Calculated properties

| crystal | symmetry | system | theory | remark | result |
|---|---|---|---|---|---|
| NH2/H-terminated Si(100)-(2×1) (one of each per dimer, all NH2 on the same side of the dimer row) | - | C atom (bonded to 3 H and C; one of 3 alike) of intact adsorbed AlEt3, at a coverage of 0.85/nm² | PBEsol ΔSCF on r2SCAN+rVV10 geometries | not checked against measurements | core-level C 1s binding-energy shift (relative to C bonded to 3 H and C in gaseous AlEt3) -1.84 eV |
| the second transition state in the aqueous cleavage of the Sn-O bond of Sn(CH3)(OH)2-OSn(OH)2CH3 (a cluster model of a tin-oxo resist) by F⁻ | - | 3 further explicit waters, etchant at 1 mol/L, a path on which the metal first binds the new group; at this point: Sn-O breaks | B3LYP-D4/C-PCM | - | Sn-O distance (bond to the leaving group) 2.703 Å; magnitude of the imaginary frequency 56 cm-1 |
| monoclinic ZrO2 | P21/c | Mo on Zr's site, charge -1, spin 3/2, about C1 symmetry, nucleus: Mo with 6 O at 2.03 to 2.25 Å, part of the defect and with the most spin | PBEsol on HSE06 geometries | - | net spin on the atom (in its Voronoi cell) 2.260 electrons |
| w-AlN | - | carbon–vacancy complex (C_N–Vac_Al), total magnetic moment 1 μB for q = +1 and 0 μB for q = 0, metastable configuration at q = +1 | DD-r2SCAN | it has rearranged away from the named sites; one charge is never the lowest (negative U); the same atoms are lower as another defect | transition level above valence band (+1/0) 2.60 eV; transition level below conduction band (+1/0) 4.05 eV |
| diamond-cubic Ge | Fd-3m | Pb on Ge's site, neutral | PBEsol (partly with r2SCAN force constants) + T-matrix | not checked against measurements; the host's gap nearly or wholly closes in this functional | lowest resonant phonon-scattering frequency (sharp or broad, from the scattering phase shifts) 1.4 THz |
| adsorbed Nb(CH3)3Cl2 on Si-terminated NbSi2(10-12) carrying 9.8 pre-adsorbed H per nm² | - | slab cell with a surface area of 1.53 nm² | RPBE//rev-vdW-DF2 | the same calculation in rev-vdW-DF2 missed its lab check on clean surfaces; the layer rearranges into a higher form than its reference, and a lower one may exist | adsorption energy (negative if bound) 1.20 eV; change in adsorption energy from the clean surface (positive if weaker) 0.78 eV |
| reactant complex (RC) of the oxidative addition NiCl2(g) + SiHCl3(g) → NiH(SiCl3)Cl2(g) | - | spin triplet | ωB97X-D3(BJ) | - | entropy at 298 K and 1 bar relative to the separated reactants -126.2 J/(mol K); Ni-Cl distance (additional bond between the two reactants) 2.42 Å; Ni-Cl Mayer bond order (additional bond between the two reactants) 0.38; total Hirshfeld charge on the first reactant's atoms -0.18 e; net spin population on the first reactant's atoms 1.94 |
| amorphous phase of In-Ga-Zn-O with 3:1:1 cation stoichiometry | - | O atom (bonded to 3 In; 3.49 Å from the defect) at an O vacancy holding one H (charge -1; as H on metal; the missing O was bonded to 4 In; nearest metals In at 2.2 Å, In at 2.3 Å, In at 2.5 Å, In at 2.6 Å and Ga at 3.5 Å) | DFT-r2SCAN | such values missed their lab check; a learned potential made the glass; it may ionize in a larger cell; metals trap two of the electrons, and in HSE06 such forms are almost never as stable as charge +1 | quadrupole coupling C_Q of ¹⁷O 5.64 MHz; field-gradient asymmetry η 0.46 |
| Si dangling bond back-bonded to three Si atoms near the HfO2/Si(001) interface | - | 0.7 Å into the Si from interface 2, the lower (001) face of Si against HfO2, total charge 0, reaction: Si• + H2S → Si-SH + H | r2SCAN+rVV10 | one path at one site in one model; a route with other bond changes is lower; the released atom ends up bonded, not free; not checked against measurements | reverse barrier 0.97 eV |
| Si–O bond cleavage in Si(OH)3-OSi(OH)F2 (a cluster model of SiO2) by HF2⁻ in aqueous solution | - | 3 additional explicit water molecules, 1 M etchant, associative mechanism | PBE0-D3(BJ)/SMD//B3LYP-D4 | this method missed its lab check | Gibbs energy of the reactant complex relative to the separated reactants (25 °C) -14.6 kJ/mol; Gibbs energy of the intermediate relative to the separated reactants (adduct, 25 °C) 5.6 kJ/mol |
| reactant complex (RC) for the ligand-exchange reaction CuCl + GeH4 → CuH + GeH3Cl in the gas phase | - | S = 0 | r2SCAN-D4//ωB97X-D3(BJ) | not checked against measurements | enthalpy at 298 K relative to the separated reactants -118.6 kJ/mol |
| SiCl3OCH(CH3)2* fragmentation step giving CH3CH(CH3)O* + SiCl3* on a Ti5Si3(0001) slab with an Si/Ti mixed termination | - | - | harmonic transition-state theory on r2SCAN+rVV10//rev-vdW-DF2 | the same calculation in rev-vdW-DF2 missed its lab check on barriers; run without spin, with rev-vdW-DF2's change with spin added; the program warned about an electronic state; only an estimate, as no saddle converged | log10 of the forward rate constant in s⁻¹ (200 °C) 1.8; log10 of the forward rate constant in s⁻¹ (300 °C) 3.8; log10 of the forward rate constant in s⁻¹ (400 °C) 5.2; log10 of the backward rate constant in s⁻¹ (300 °C, per site at unit coverages) -14.8; log10 of the reaction probability per collision from the gas (300 °C) 0.0 |
| rutile SnO2 | - | niobium–zinc complex (Nb_Sn–Zn_Sn), ground-state configuration in each charge state | DD-r2SCAN | not checked against measurements | transition level above valence band (0/-1) 1.55 eV; pressure coefficient of the transition level's height above the valence band (0/-1) -3 meV/GPa; pressure coefficient of the transition level's depth below the conduction band (0/-1) 57 meV/GPa |
| amorphous In-Ga-Zn oxide (In:Ga:Zn = 3:2:1) | - | O atom (bonded to 2 In and 1 Ga; 3.12 Å from the defect) at an O vacancy holding one H (charge +1; as H on metal; the missing O was bonded to 2 In, 1 Ga and 1 Zn; nearest metals Ga at 1.9 Å, Zn at 2.1 Å, In at 2.3 Å, In at 2.7 Å and In at 3.2 Å) | LAK on r2SCAN geometries | such values missed their lab check; a learned potential made the glass | quadrupole coupling C_Q of ¹⁷O 4.21 MHz |
| gas-phase ligand-exchange reaction RuH2Cl2 + SiH4 → RuH3Cl + SiH3Cl | - | - | r2SCAN-D4 on a saddle from the learned potential OrbMol-v2 | not checked against measurements; DFT didn't confirm this saddle | transition-state electronic energy relative to the separated reactants (singlet path, step 1 of 2) 38.6 kJ/mol; transition-state electronic energy relative to the separated reactants (triplet path) 95.3 kJ/mol |
| gaseous PbBr2 | - | name: lead dibromide | binary-encounter-Bethe (BEB) theory on G0W0 levels//ωB97X-D3(BJ) | not checked against measurements; too low, as an outer core shell is left out | total electron-impact ionization cross section at 10 eV 0.0286 Å²; total electron-impact ionization cross section at 12 eV 1.39 Å²; total electron-impact ionization cross section at 15 eV 4.14 Å²; total electron-impact ionization cross section at 20 eV 7.65 Å²; total electron-impact ionization cross section at 30 eV 11.5 Å²; total electron-impact ionization cross section at 50 eV 13.6 Å² |